First-principles data

crystal, symmetry, system, theory, remark, result
NbNiAl2, I-4m2, "(100) surface, 5.7 Å film", DFT-r2SCAN, -, D(E) averaged from about 0.2 eV below to about 0.2 eV above EF 0.638 states/eV per atom
SnCuO2, #107, "(100)-oriented surface, 5.8 Å film", DFT-PBEsol, doubtful, D(E) averaged from about 0.2 eV below to about 0.2 eV above EF 0.301 states/eV per atom
RuMnO4, Cmmm, "(010) surface, 9.6 Å film", DFT-PBE, "doubtful: the cells may be in different spin or electronic states, so their differences needn't come from the stated change", D(E) averaged from about 0.2 eV below to about 0.2 eV above EF 0.593 states/eV per atom; degree of spin polarisation around EF 16.07 %
Nb2CN, #166, "(11-20)-oriented surface, 9.4 Å film", DFT-PBEsol, -, D(E) averaged from about 0.2 eV below to about 0.2 eV above EF 0.485 states/eV per atom
BaGe3, #194, -, DFT-PBE, doubtful, D(E) averaged from about 0.2 eV below to about 0.2 eV above EF 0.275 states/eV per atom
GaIn2Te2Se, #156, -, DFT-r2SCAN, -, D(E) averaged from about 0.2 eV below to about 0.2 eV above EF 0.355 states/eV per atom
TiWCP, R3m, "(11-20) surface, 4.7 Å film", DFT-r2SCAN, -, D(E) averaged from about 0.2 eV below to about 0.2 eV above EF 0.518 states/eV per atom
lithium cobaltate, #123, "(110)-oriented surface, 4.2 Å film", PBE+U, -, D(E) averaged from about 0.2 eV below to about 0.2 eV above EF 0.177 states/eV per atom; degree of spin polarisation around EF -32.27 %; largest local magnetic moment (spin contribution) 3.013 μB
ordered TiSi0.5Ge1.5, #5, "(100)-oriented surface, 8.7 Å film", DFT-r2SCAN, -, D(E) averaged from about 0.2 eV below to about 0.2 eV above EF 0.496 states/eV per atom
TiMnAsSb, #156, "(11-20)-oriented surface, 5.6 Å film", DFT-PBE, -, D(E) averaged from about 0.2 eV below to about 0.2 eV above EF 0.725 states/eV per atom; degree of spin polarisation around EF 22.91 %; largest local magnetic moment (spin contribution) 3.408 μB
NiCoFe, #44, -, DFT-r2SCAN, -, D(E) averaged from about 0.2 eV below to about 0.2 eV above EF 0.796 states/eV per atom; average vF 3.170 10⁵ m/s; degree of spin polarisation around EF -68.25 %; largest local magnetic moment (spin contribution) 2.858 μB
Sc2CSe, #166, -, DFT-PBE, -, D(E) averaged from about 0.2 eV below to about 0.2 eV above EF 0.084 states/eV per atom